PBEsol+SOC + Landauer transport gives N at the Σ3 (111)[1-10] symmetric tilt grain boundary in bcc W (interstitial, 2.87 solute atoms per nm²) (remark: the same calculation in r2SCAN missed its lab check on pure metals' clean boundaries; the functionals differ widely on the added resistance; may not be converged) an added area-specific resistance vs. the undoped boundary of -0.060 fΩ m², a specific resistance (resistance × area) of 1.39 fΩ m², a 1 − T̄ (T̄ = mean electron transmission probability) of 52.4 % and a specific Landauer conductance (per unit area) of 0.3773 ×10¹⁵ S/m². PBEsol on HSE06 geometries predicts that the Ge<sub>Zr</sub>–Si<sub>Zr</sub> pair in m-ZrO<sub>2</sub> (charge +1, spin 1/2, about C1 symmetry, nucleus: Zr with 7 O at 2.04 to 2.29 Å, 2.19 Å from the atom with the most spin) has a quadrupolar coupling constant of ⁹¹Zr of -29.9 MHz and a Voronoi spin population of the atom of -0.001 electrons. HSE06 ΔSCF on r²SCAN+rVV10 geometries gives a surface O atom (bonded to 5 La; 3.3 Å below the adsorbate-free surface's top heavy atom) beside reacted XeF2 (split into Xe (with no bond to the surface) and 2 × F (on La)) on hydroxylated hexagonal La<sub>2</sub>O<sub>3</sub>(0001) (10.0 OH/nm²) (coverage 0.83 per nm²) (remark: its lab check passed, but had no case like this; one of several forms of this termination; the surface is metastable, as it has a lower form; other products may be lower; a little less sure, as it converged slowly) an O 1s binding energy (referenced to the vacuum level of the adsorbate-free surface, calibrated to one measured line) of 531.73 eV. r²SCAN on HSE06 geometries predicts that the point defect Cu<sub>Y</sub> in cubic Y<sub>2</sub>O<sub>3</sub> [Ia-3] (charge +1, spin 1/2, on the Y site with 6 O at a mean 2.28 Å, about C1 symmetry, nucleus: Cu with 4 O at 1.86 to 1.91 Å, part of the defect, 3.23 Å from the atom with the most spin) (remark: transition-metal guests' couplings missed their lab check) has a Fermi contact contribution to the ⁶³Cu hyperfine coupling of -0.57 MHz and a dipolar ⁶³Cu hyperfine coupling A<sub>dip</sub> (A∥ = A<sub>iso</sub> + 2A_dip) of 3.27 MHz. transition-state theory on HSE06-D3(BJ)//r²SCAN+rVV10 with a CCSD(T) cluster correction gives the etch step (*Si)(*SiH)2SiF + HF(g) + NH3(g) → (*SiH)2SiF2 + *SiH + NH3(g) (HF breaking the Si-Si back bond, with NH3 as the proton's relay) on Si(110), with one H on each top Si atom (1.25 nm² cell) (remark: r2SCAN+rVV10 missed its lab check on barriers; the saddle may be that of another motion; this method's largest rise lies between other states) a log₁₀[k(25 °C)/s⁻¹] for reaction from the adsorbed complex of -9.8, a log₁₀[k(250 °C)/s⁻¹] for reaction from the adsorbed complex of -1.0 and a log₁₀[k(600 °C)/s⁻¹] for reaction from the adsorbed complex of 3.6. r²SCAN+rVV10 gives the band of the Si-O stretch of O bonded to Ru and Si (one mode per cell) at the reacting site after the step O-Ru(C5H5)(CO)2* + H2O → O-Ru(OH)(CO)2* + CpH (earlier: RuCpEt(CO)2 binds at O-H and loses Et as C2H6) on α-cristobalite SiO2(101) with 4.9 single silanols per nm² (1.6 nm² cell) (remark: not checked against measurements; the product may have lower forms) an infrared intensity per cell for polarization perpendicular to the surface of 140 km/mol. r²SCAN+rVV10 gives Be-Si codoped zincblende GaN with 25% and 25% of the cations replaced, respectively (stress-free, one quasi-random Ga24Be12Si12N48 cell) (remark: not checked against measurements) an a-axis lattice parameter of 4.282 angstrom. harmonic transition-state theory on r²SCAN+rVV10//rev-vdW-DF2 gives the reaction Ir(CH2CHCHCH2)(Cp)* → Ir(CH2CHCCH2)(Cp)* + H* on Ir(111) precovered with 1.9 (Cp) per nm² (1.61 nm² cell) (remark: the same calculation in rev-vdW-DF2 missed its lab check on clean surfaces' barriers; the layer has a lower arrangement that the search missed; may be too fast, as any rise to the separated fragments isn't counted) a log10 k<sub>fwd</sub> (s⁻¹) at 200 °C of 11.8, a log10 k<sub>fwd</sub> (s⁻¹) at 300 °C of 12.0 and a log10 k<sub>fwd</sub> (s⁻¹) at 400 °C of 12.1. HSE06 on r²SCAN geometries predicts that a Zn atom (bonded to 4 O at 1.90 to 2.01 Å) in amorphous In-Ga-Zn oxide (In:Ga:Zn = 5:1:3) (defect-free, quenched sample 5) (remark: such values missed their lab check; a learned potential made the glass) has a ⁶⁷Zn quadrupolar coupling constant C_Q of -17.2 MHz. r2SCAN gives a Zn atom (bonded to 4 O; 2.48 Å from the defect) at interstitial H (charge -1; as a hydroxyl; nearest metals Zn at 2.5 Å, Zn at 2.6 Å, In at 2.8 Å, Ga at 3.0 Å and In at 3.2 Å) in non-crystalline In–Ga–Zn oxide with [In]:[Ga]:[Zn] = 2:1:3 (remark: such values missed their lab check; a learned potential made the glass; it may ionize in a larger cell; metals trap two of the electrons, and in HSE06 such forms are almost never as stable as charge +1; includes a lasting rearrangement of the glass) a ⁶⁷Zn quadrupolar coupling constant C_Q of 23.3 MHz and an asymmetry parameter η of the electric field gradient tensor of 0.56. ωB97M-V/SMD//B3LYP-D4 gives the aqueous GaCl<sub>2</sub>(H<sub>2</sub>O)-SbH<sub>2</sub> + OH⁻ reaction (Ga–Sb cleavage, GaSb cluster model) (3 further explicit waters, etchant at 1 mol/L, hydrolysis) (remark: this method missed its lab check; the metal has fewer neighbors than in many solids, so may react far more easily than its film; the metal may hold too few waters; ωB97M-V's barriers on metals are below measured ones) a gas-phase electronic contribution to the activation free energy at 25 °C of 87.3 kJ mol⁻¹, an implicit solvation term in ΔG‡ (25 °C) of 11.8 kJ mol⁻¹, a ZPE contribution to ΔG‡ at 25 °C of -2.3 kJ mol⁻¹, a thermal enthalpy contribution to ΔG‡ at 25 °C of -3.5 kJ mol⁻¹ and an entropic component of the activation free energy (−TΔS, 25 °C) of 5.7 kJ mol⁻¹. PBEsol predicts that an ordered alloy with manganese at a site fraction x = 1/16 on the copper sublattice of Cu [Fm-3m] (neutral Cu15Mn cell of symmetry Im-3m, in tension along [110], other stresses relaxed) has a true stress at 8.8% elongation of 5.15 GPa and a true stress at 10% elongation of 4.56 GPa.